DFT results

crystal  system  functional  remark  defect segregation energy E_seg, referenced to the same defect in bulk silicon (negative if bound) [eV]
diffusion of the pair of substitutional Ge and a vacancy on Si sites along the Σ13 (510)[001] symmetric tilt grain boundary in diamond-cubic Si  charge state 0  HSE  not checked against measurements  -1.69